HSE06 gives trigonal LiMnTiF6 [P321, #150] a theoretical Eg of 3.37 eV.